Q: What does HSE06 with spin–orbit coupling give for hole carriers in Ca3SnTe4 (P4/mmm)?
A: The (PF/τ)_max (600 K, abs(S) ≥ 100 μV/K) is 16 ×10¹⁰ W/(m K² s).

Task: estimate the r2SCAN with spin–orbit coupling result for hole carriers in tr6-CaGe2 (remark: The undoped crystal's own electrons and holes change the coefficient by 10 μV/K or more up to 10²⁰ per cm³ at 300 K, up to 10²⁰ at 600 K and up to 10²⁰ at 900 K, and the second set's often at heavier doping and lower temperature too. Those values, of which some even have their sign reversed, hang on the overlap, and on giving electrons and holes the same relaxation time. r2SCAN can close a real gap. HSE06 gives these bands no gap).
Answer: max. power factor/τ (T = 600 K) 2.4 ×10¹⁰ W/(m K² s)

Q: What does r2SCAN with spin–orbit coupling give for conduction-band electrons in Ba4Bi2O (I4/mmm) (remark: The undoped crystal's own electrons and holes change the coefficient by 10 μV/K or more up to 10¹⁸ per cm³ at 600 K and up to 10¹⁹ at 900 K, and the second set's often at heavier doping and lower temperature too. Those values hang on the gap, and on giving electrons and holes the same relaxation time. r2SCAN usually makes a gap too narrow. HSE06 gives these bands a gap of 0.48 eV)?
A: The max. power factor/τ (T = 600 K) is 16 ×10¹⁰ W/(m K² s) and the max. power factor/τ (T = 900 K) is 30 ×10¹⁰ W/(m K² s).

Task: estimate the HSE06 with spin–orbit coupling result for conduction-band electrons in ordered MgTe0.25Se0.5S0.25 (P-4m2).
Answer: max. power factor/τ (T = 600 K) 5.3 ×10¹⁰ W/(m K² s)